Simulation summary

## (101) face of α-cristobalite (SiO2) bearing 4.9 single silanols (≡Si–OH) per square nanometre, reaction O-H* + Si2Cl6 + NH3 → O-Si(SiCl3)Cl2* + NH3·HCl (first ligand exchange; SiCl3 = trichlorosilyl), lateral cell size 1.63 nm²
HSE06-D3(BJ)//r2SCAN+rVV10 results
remark: not checked against measurements
pre-reaction co-adsorption energy of both molecules, negative if bound: -1.50 eV